Crystal & Symmetry & System & Theory & Remark & Result \\
\hline
Y-substituted wurtzite AlN (16.7% cation-site substitution) & - & ε = +2% (biaxial), (0001) film, Al$_{40}$Y$_8$N$_{48}$ SQS supercell, collective wurtzite-to-wurtzite inversion via the layered-hexagonal geometry & r2SCAN meta-GGA & the same calculation in r2SCAN+rVV10 missed its lab check; real films switch at far lower fields & homogeneous-switching coercive field from the path's steepest slope, forward 26.0 MV/cm; intrinsic coercive field from max. dE/dP along the path, backward switching 25.8 MV/cm \\
amorphous SiO$_2$ film surface with an areal OH density of 4.1/nm² & - & MoO2Cl2 adsorbed on a full inhibitor layer of butyl(dimethylamino)dimethylsilane (bound by SiMe2(nBu)(NMe2) + H* → SiC6H15* + C2H7N; 2.1 per nm²), 1.45 nm² surface unit cell, gas-phase pressure of 10 Pa & transition-state theory on r²SCAN+rVV10 & not checked against measurements; one patch of a glass that a learned potential made; the slab has a lower form; with estimated vibrations & log10 θ$_{eq}$ of the intact molecule at 400 °C, neglecting reactions -9.4 \\
gaseous In(allyl)Me2 & - & - & PBE0-D3(BJ) & - & electric dipole moment 0.92 D; E(HOMO) -6.06 eV; computed ΔE$_{HOMO}$-LUMO 5.14 eV; ZPVE 366.9 kJ/mol; standard molar entropy at 298 K 439 J/(mol K); strongest IR band position (harmonic) 999 1/cm \\
sapphire (alumina) & - & manganese interstitial defect (Mn$_{i}$) & DD-RSH-CAM & - & shortest Mn–O bond length, q = -2 2.11 Å \\
oxygen vacancy near the a-SiO$_2$/a-InGaZnO$_4$ interface & - & 0.7 Å into the amorphous InGaZnO4 from interface 2, total charge +1, reaction: H in the O vacancy → the vacancy + H on a nearby anion & r²SCAN + transition-state theory with a kT/h prefactor & one path at one site in one model; the products have a lower arrangement; not checked against measurements & log10(k$_{rev}$/s⁻¹) with zero-point energy correction at 125 °C 3.3; log10(k$_{rev}$/s⁻¹) with zero-point energy correction at 400 °C 7.4 \\
gas-phase ion-pair formation e⁻ + NiH(acac) → Ni(acac)⁺ + H⁻ + e⁻ & - & acac: acetylacetonato & ωB97M-V//ωB97X-D3(BJ) & not checked against measurements & thermochemical threshold E$_{th}$(0 K) 8.85 eV \\
reaction Ru(CH3C(CH)CHC(CH2)CH3)(EtCp)* → Ru(EtCp)* + CH3C(CH)CHC(CH2)CH3* on Ru(10-15) & - & - & r²SCAN+rVV10//rev-vdW-DF2 & the same calculation in rev-vdW-DF2 missed its lab check; no saddle, as the path falls straight to the products & proposed-path barrier height above the adsorbed initial state 1.10 eV \\
the gas-phase reaction TiH4 + H2S → TiH3(SH) + H2 & - & - & r²SCAN-D4//PBE0-D3(BJ) & not checked against measurements & ΔH(298 K) of reaction -153.7 kJ/mol \\
iridium & Fm$\bar{3}$m & substrate-free layer, 2.31 nm thick, parallel to the (100) plane, 12 ML, T = 300 K, I ∥ [011], atomic-sphere projection & r2SCAN meta-GGA & - & layer-resolved ballistic conductance fraction (layer 1 from the top) 9.9 %; layer-resolved ballistic conductance fraction (layer 2 from the top) 8.4 %; layer-resolved ballistic conductance fraction (layer 3 from the top) 7.5 %; layer-resolved ballistic conductance fraction (layer 4 from the top) 8.1 %; layer-resolved ballistic conductance fraction (layer 5 from the top) 7.8 %; layer-resolved ballistic conductance fraction (layer 6 from the top) 8.2 % \\
an N dangling bond (backed by two Si) near the interface of Si2N2O on Si(001) & - & 4.6 Å into the amorphous Si2N2O from interface 1, total charge 0, reaction: N• + H2 → N-H + H & HISS + transition-state theory with a kT/h prefactor & one path at one site in one model; not checked against measurements & log10(k$_{rev}$/s⁻¹) with zero-point energy correction at 125 °C 5.9; log10(k$_{rev}$/s⁻¹) with zero-point energy correction at 400 °C 9.0 \\
single Ru atom on freestanding 1T-HfSe$_2$ monolayer with two Se vacancies at nearest sites on opposite faces & - & - & rev-vdW-DF2 on r²SCAN+rVV10 geometries & not checked against measurements; the empty opening is metastable; leaving the opening costs more & out-of-plane migration barrier through the layer from the landing site 1.23 eV \\
amorphous InGaZnO4 (cooled at 3 K/ps) & - & O atom (bonded to 3 In and 1 Ga; 2.85 Å from the defect) at an O vacancy (charge 0; the missing O was bonded to 2 In, 1 Ga and 1 Zn; nearest metals Zn at 1.5 Å, In at 1.9 Å, Ga at 2.1 Å, In at 3.0 Å and Ga at 3.6 Å) & r2SCAN meta-GGA & not checked against measurements; a learned potential made the glass; includes a lasting rearrangement of the glass; with the core hole its sign may differ & O 1s binding energy shift in the initial-state approximation, relative to the O mean in the pristine film 0.43 eV; change in the atom's initial-state O 1s binding energy on introducing the defect 0.02 eV \\
second intermediate in the aqueous cleavage of the Si-Si bond of Si(SiH3)(OH)2-SiH3 (a cluster model of silicon) by F⁻ & - & 3 further explicit waters, etchant at 1 mol/L, associative path; at this point: with the bond broken and a new group on the center & B3LYP-D4/C-PCM & - & interatomic distance r(Si-Si) for the bond to the departing group 4.144 Å; Si–F distance to the incoming group 1.628 Å; angle of the new bond relative to the bond to the leaving group 132 ° \\
a-InGaZnO (In:Ga:Zn = 3:1:1) & - & In atom (neighbours O at 2.10, 2.13, 2.15, 2.17 and 2.44 Å; nearest metal Zn at 2.90 Å; 2.28 Å from the defect) at an O vacancy (charge +2; the missing O was bonded to 4 In; nearest metals In at 2.3 Å, In at 2.4 Å, In at 2.5 Å, In at 2.6 Å and In at 3.6 Å) & HSE06 ΔSCF on r²SCAN geometries & not checked against measurements; a learned potential made the glass; without the cell's charged background, about 0.2 eV higher per unit of positive charge & In 3d core-level shift (CLS) from the mean In binding energy in the pristine film 0.88 eV \\
vanadium nitride & P$\bar{6}$m2 & hydrogen trapped by the vanadium vacancy & r²SCAN+rVV10 on rescaled r²SCAN geometries & not checked against measurements & base-10 logarithm of the number of vacancies per host atom needed to bind half of the hydrogen atoms at 100 °C -8.5; base-10 logarithm of the number of vacancies per host atom needed to bind half of the hydrogen atoms at 400 °C -5.2; base-10 logarithm of the number of vacancies per host atom needed to bind half of the hydrogen atoms at 800 °C -3.7 \\
monoclinic (P21/c) Hf0.5Zr0.5O2 with Y on 6.25% of the cation sites and Ta on 6.25% of the cation sites & - & stress-free, one quasi-random Hf14Zr14Y2Ta2O64 cell & r2SCAN meta-GGA & not checked against measurements & computed VBM–CBM gap (counting any defect levels) 4.0 eV \\